[DFT (r2SCAN)] LaPdP (space group I41md): formation energy per atom = -1.42 eV/atom
[DFT (r2SCAN)] TaNbW6 (space group Cmmm): calculated electronic band gap Eg with SOC included = 0.00 eV
[DFT (r2SCAN)] Ba4PtAs (space group I4/mcm): magnetic moment per atom = 0.07 μ_B/atom
[DFT (r2SCAN)] weberite-type La3TaO7: average partial charge on lanthanum by Bader partitioning = 2.16 e, average partial charge on tantalum by Bader partitioning = 3.03 e, average partial charge on oxygen by Bader partitioning = -1.36 e
[DFT (r2SCAN)] Au3Sn (space group I4/mmm) (remark: elastically unstable): elastic constant C11 = 128 GPa, elastic constant C12 = 98.1 GPa, elastic constant C13 = 109 GPa, elastic constant C33 = 141 GPa, elastic constant C44 = 11.7 GPa, elastic constant C66 = -7.0 GPa
[DFT (r2SCAN)] Mn7GeN2 (space group P4/mmm): calculated bandgap = 0.00 eV
[DFT (r2SCAN)] Zr5Ru4Au (space group P4/mmm): average Bader volume of Zr = 13.4 Å³, average Bader volume of Ru = 21.8 Å³, average Bader volume of Au = 24.6 Å³
[DFT (r2SCAN)] FeCo (space group Imma): real permittivity ε′ at 633 nm = -0.72, imaginary dielectric function ε2(633 nm) = 16
[DFT (r2SCAN)] La4Rh3Pt (space group Pmm2): elastic shear modulus = 20.5 GPa, Young's modulus = 56.7 GPa, transverse contraction ratio = 0.39, density = 9.15 g/cm³, bulk modulus = 82.1 GPa, universal anisotropy factor AU = 0.80
[DFT (r2SCAN)] BaMgAgAs2 (space group I-4m2): optical absorption per unit volume of a small spherical particle in water between 400 and 700 nm = 11 μm²/μm³, optical absorption per unit volume of a small spherical particle in water between 700 and 1350 nm = 10 μm²/μm³
[r²SCAN+rVV10] ordered Ba1.5Sr0.5Pt (space group C2/m): calculated bandgap = 0.00 eV
[hybrid DFT (HSE06)] BaIn(BF4)F2 (space group P1): calculated bandgap = 4.51 eV
[DFT (r2SCAN)] Sm3Os (space group Pnma): CIELAB lightness = 79, redness (a*) = 0.00, CIE 1976 b* coordinate = -2, C*ab = 2
[r²SCAN+rVV10] Sr6P2NSe (space group P2_1/c): magnetic moment per atom = 0.10 μ_B/atom
[DFT (r2SCAN)] Ru2FeSn (space group Fm-3m): partial DOS of Ru 4d states at EF per eV and Ru atom = 0.77, partial DOS of Fe 3d states at EF per eV and Fe atom = 0.15, partial DOS of Sn 5s states at EF per eV and Sn atom = 0.013, partial DOS of Sn 5p states at EF per eV and Sn atom = 0.080
[r²SCAN shifted to the HSE06 gap] Al4SnS7 (space group Pc): nb(589 nm) = 2.31, refractive index for 589 nm light polarised at an angle of 6° to the a-axis = 2.34, RI at 589 nm (close to the ab-plane normal) = 2.40